Calculated properties

Compound; Space group; experimental value; Method; Remark; Formation energy from the elements [eV/atom]
monoclinic C₄H₆N₂Se₃; P2₁/c; -; mBEEF; doubtful: it includes the strain energy of another functional's geometry; 0.08
orthorhombic Hf₂SiGe; Pmc2₁; -; r2SCAN; -; -0.76
trigonal NiPb₄; P3₁21; -; HSE06; -; 0.05
A15 Cr₃Ru; -; -; PBEsol; -; 0.08
trigonal Al₃Ga₃Sb₄As₂; P3m1; -; HSE06; doubtful: it includes the strain energy of another functional's geometry; -0.33
tetragonal Fe₂PtGa₃; P4/mmm; -; LDA; doubtful: it includes the strain energy of another functional's geometry; -0.33
cubic MoGa₁₂; Im3̄; -; PBEsol; -; -0.10
monoclinic Y₂Nb₂SiO₉; C2/m; -; PBEsol; -; -3.04
orthorhombic HfZr₂Pt₂NiAl₃; Imm2; -; r2SCAN; -; -0.99
orthorhombic CoPt₂Cu₃; Pmmm; -; PET-OMat-S (machine-learned potential); -; -0.09
orthorhombic SrCuNi₂F₈; Cmmm; -; PBEsol; -; -2.10
AgCu4NiSn2; Pmm2; -; MS1; doubtful: it includes the strain energy of another functional's geometry; -0.02
cubic lithium nitride; Pm3̄m; Li3N (P6/mmm): formation enthalpy = -164.6 kJ/mol (298 K); r2SCAN; -; -0.48
rhombohedral VMoCl₆; R3̄; -; r2SCAN; -; -1.33
monoclinic Sn₉Ge₃Si₈; C2; -; r2SCAN+rVV10; doubtful: it includes the strain energy of another functional's geometry; 0.14
Lu2Ni4InSi3; P-4m2; -; PBEsol; -; -0.71